Simulation summary

Task: estimate the optPBE-vdW result for Mn2IrNi3Ga2 (space group P-4m2).
Answer: electronic density of states near the Fermi level (within about 0.4 eV) 0.616 states/eV per atom, spin polarization near EF 16.03 % and highest spin moment of any atom 3.201 μ_B

Q: What does PBEsol give for a Pd_Ir center (site 3 of 4) in Hf₂ZrIr₉ (space group P4/mmm, no. 123) (5.56% Pd substitution)?
A: The electronic density of states near the Fermi level (within about 0.4 eV) is 0.711 states/eV per atom.

Task: estimate the r2SCAN result for a Gaᵢ⁰ center in Ca₂ZnGa₃Al₄ (space group P4̄m2, no. 115) (cell size N_atoms = 30).
Answer: electronic density of states near the Fermi level (within about 0.4 eV) 0.256 states/eV per atom

Q: What does PBEsol give for an In_Ge center in SnCoGe (space group F4̄3m, no. 216) (1 out of 8)?
A: The electronic density of states near the Fermi level (within about 0.4 eV) is 0.626 states/eV per atom.

Task: estimate the r²SCAN+rVV10+SOC result for a Ga_B center in Pt₃B₂ (space group R3̄c, no. 167) (1 out of 16).
Answer: electronic density of states near the Fermi level (within about 0.4 eV) 0.150 states/eV per atom

Task: estimate the LDA result for Sc₆FeCoAg₄ (space group Amm2, no. 38).
Answer: electronic density of states near the Fermi level (within about 0.4 eV) 0.811 states/eV per atom

Task: estimate the PBEsol result for a Li_Mg center (13-fold site) in Mg₆YAg₄ (space group P6̄m2, no. 187) (1 out of 18).
Answer: electronic density of states near the Fermi level (within about 0.4 eV) 0.430 states/eV per atom

Task: estimate the r2SCAN result for Cd substituting for Zn in Mo3Zn (space group Pm-3n) (1 in 8).
Answer: electronic density of states near the Fermi level (within about 0.4 eV) 0.662 states/eV per atom

Q: What does HSE12 give for a Vac_Y⁰ center (next to 3 Se and 3 Te) in Y₆Te₃Se₂ (space group C2/m, no. 12) (cell size N_atoms = 33)?
A: The electronic density of states near the Fermi level (within about 0.4 eV) is 0.451 states/eV per atom.

Q: What does HISS give for VCrIr₆ (space group P6̄m2, no. 187)?
A: The electronic density of states near the Fermi level (within about 0.4 eV) is 0.423 states/eV per atom.

Q: What does PBEsol give for a Se_C center in tetragonal YC₂ (1 out of 16)?
A: The electronic density of states near the Fermi level (within about 0.4 eV) is 0.242 states/eV per atom.

Q: What does PBEsol give for a neutral P-on-Cu antisite in YCu4P2 (space group P42/mnm) (28-atom cell)?
A: The electronic density of states near the Fermi level (within about 0.4 eV) is 0.261 states/eV per atom.

Q: What does GAM give for MoFe₃Si₂ (space group P4/mmm, no. 123)?
A: The electronic density of states near the Fermi level (within about 0.4 eV) is 0.673 states/eV per atom.

Task: estimate the r2SCAN result for a Co_Rh center in C15 LaRh₂ (space group Fd3̄m, no. 227) (1 out of 16).
Answer: electronic density of states near the Fermi level (within about 0.4 eV) 0.723 states/eV per atom

Task: estimate the HSE06 result for Sc₄SbTe₃ (space group C2/m, no. 12).
Answer: electronic density of states near the Fermi level (within about 0.4 eV) 0.525 states/eV per atom

Q: What does SCAN+rVV10 give for HfSnS₃Te (space group P3m1, no. 156) (remark: doubtful)?
A: The electronic density of states near the Fermi level (within about 0.4 eV) is 0.236 states/eV per atom.

Task: estimate the LDA result for a Nb_Ag center in alpha′-Ag₃In (space group Pm3̄m, no. 221) (1 out of 24).
Answer: electronic density of states near the Fermi level (within about 0.4 eV) 0.333 states/eV per atom

Task: estimate the r2SCAN result for an In_Si center (next to 1 Si, 5 Ti and 3 Zr) in Zr₂Ti₃Si₄ (space group P2₁/c, no. 14) (1 out of 16).
Answer: electronic density of states near the Fermi level (within about 0.4 eV) 0.613 states/eV per atom

Task: estimate the rev-vdW-DF2 result for Sc₂FeAu (space group P4/mmm, no. 123).
Answer: electronic density of states near the Fermi level (within about 0.4 eV) 0.625 states/eV per atom

Task: estimate the HSE06 result for a neutral Ta vacancy in TaNi3 (space group Pm-3n) (32-atom cell).
Answer: electronic density of states near the Fermi level (within about 0.4 eV) 0.528 states/eV per atom

Task: estimate the r2SCAN result for La₄Al₃O₁₀ (space group I4/mmm, no. 139).
Answer: electronic density of states near the Fermi level (within about 0.4 eV) 0.153 states/eV per atom

Q: What does LDA give for Ti₂W₇ (space group P3̄m1, no. 164)?
A: The electronic density of states near the Fermi level (within about 0.4 eV) is 0.708 states/eV per atom.

Q: What does optB88-vdW give for a neutral N vacancy (site 3 of 3) in W7MoN8 (space group P2) (32-atom cell)?
A: The electronic density of states near the Fermi level (within about 0.4 eV) is 0.465 states/eV per atom.

Q: What does SCAN+rVV10 give for a neutral Mo vacancy in Ta3W3Mo (space group R3m) (28-atom cell)?
A: The electronic density of states near the Fermi level (within about 0.4 eV) is 0.702 states/eV per atom.

Task: estimate the MN15-L result for TiNi₃Zn₂ (space group P3̄m1, no. 164).
Answer: electronic density of states near the Fermi level (within about 0.4 eV) 0.638 states/eV per atom

Q: What does optPBE-vdW give for a neutral Nb-on-Zr antisite (site 3 of 3) in Zr6NbMoC8 (space group C2/m) (48-atom cell)?
A: The electronic density of states near the Fermi level (within about 0.4 eV) is 0.268 states/eV per atom.

Task: estimate the HSEsol result for Ag₅RhCo₆Al₄ (space group Fmm2, no. 42).
Answer: electronic density of states near the Fermi level (within about 0.4 eV) 0.283 states/eV per atom, spin polarization near EF -4.90 % and highest spin moment of any atom 2.108 μ_B

Q: What does r²SCAN+SOC give for a Na_As center in Ag₃AsO₄ (space group P4̄3n, no. 218) (1 out of 4)?
A: The electronic density of states near the Fermi level (within about 0.4 eV) is 0.417 states/eV per atom.

Q: What does PBEsol give for a neutral B interstitial in YbNi2Ge2 (space group I4/mmm) (25-atom cell) (remark: doubtful: the average over energy may be far from the value at the Fermi level itself, and can even change the other way)?
A: The electronic density of states near the Fermi level (within about 0.4 eV) is 2.424 states/eV per atom.

Q: What does HISS give for a neutral Ba interstitial in BaLaTe2 (space group R3m) (28-atom cell)?
A: The electronic density of states near the Fermi level (within about 0.4 eV) is 0.463 states/eV per atom.

Q: What does HSE06 give for AuSn₃Sb₂ (space group I4/mmm, no. 139)?
A: The electronic density of states near the Fermi level (within about 0.4 eV) is 0.391 states/eV per atom.

Task: estimate the r2SCAN result for TiAg2Al9 (space group P4/mmm).
Answer: electronic density of states near the Fermi level (within about 0.4 eV) 0.390 states/eV per atom